Simulation summary

| compound | space group | system | functional | result |
|---|---|---|---|---|
| LaNi$_2$P$_2$ | I4/mmm | (102) surface, spin polarisation off | r2SCAN | vacuum work function 4.04 eV |
| Re$_8$BC | P$\bar{6}$m2 | - | r2SCAN | magnetic moment per atom 0.00 μB per atom |